First-principles data

According to DFT (r2SCAN), BaBiO$_4$B (C2/m) has an abs(C$_Q$) for Bi of 886 MHz, a highest Bi NQR frequency of 146 MHz, a V$_{zz}$(B) of 3.07 ×10²¹ V/m², a B-site field-gradient asymmetry parameter of 0.00, an abs(C$_Q$) for B of 3.01 MHz and a highest B NQR frequency of 1.51 MHz.
According to GW (G₀W₀@r2SCAN), LaSb$_5$O$_{12}$ (R$\bar{3}$m) has a calculated band gap of 5.50 eV.
At the r2SCAN+rVV10 shifted to the HSE06 gap level, RbHoMgCl6 (P-31c) shows a refractive index n (λ → ∞) of 1.63, a high-frequency dielectric constant of 2.66, a 589 nm refractive index of 1.65, a birefringence Δn at long wavelengths of 0.012, an optical birefringence at 589 nm of 0.013 and an Abbe coefficient of 46.
According to DFT (r2SCAN), La2SiO4(CO3) (P-1) has a hole effective mass at 19° from [111] of 1.4 m_0, a hole effective mass at 8° from [1$\bar{1}$0] of 4.6 m_0 and a m* of holes at 21° from the c-axis of 6.4 m_0.